Calculated properties

Q: What does r2SCAN+rVV10 give for a film of Mo (110) on orthorhombic perovskite-structured NaTaO3 (120)?
A: The vertical distance across the interface is 1.29 angstrom.

Q: What does r2SCAN meta-GGA give for a-GaNdO3/InGaAs2 (remark: a learned potential made the glass; this method failed its lab check)?
A: The gate insulator density ρ_ins is 6.000 g cm⁻³ and the gate dielectric optical permittivity ε_opt is 3.758.

Task: estimate the HSE06 + spin-orbit coupling result for In0.125Ga0.875As0.0625Sb0.9375/InAs on InAs(001).
Answer: conduction band offset Ec(second layer) − Ec(first layer) -0.738 eV, valence band offset Ev(first layer) − Ev(second layer) 0.612 eV, theoretical Eg(first layer) 0.425 eV and theoretical Eg(second layer) 0.300 eV

Q: What does r2SCAN meta-GGA give for the Cr3Ga/β-Ga2O3 (100) interface?
A: The interface energy is 2.23 J m⁻².

Q: What does r2SCAN+rVV10 give for an Ag (110)/cubic CdS (110) junction?
A: The shortest interatomic distance across the interface is 2.52 angstrom and the interface dipole potential step ΔV is -0.91 eV.

Q: What does r2SCAN+rVV10 with HSE06 band edges give for a film of Ag (001) on scheelite-structured CaMoO4 (001)?
A: The Schottky barrier Φn is 0.51 eV.

Q: What does r2SCAN+rVV10 give for a NbAs2 (20-1)/RbNdSe2 (10-11) junction (remark: this method failed a lab check: work of separation)?
A: The ideal work of separation is 0.62 J m⁻².

Task: estimate the r2SCAN+rVV10 result for a CaGe2O5 (10-1)/GeS (001) junction.
Answer: ideal work of separation 0.74 J m⁻², shortest interatomic distance across the interface 1.82 angstrom and interface dipole potential step ΔV 1.58 eV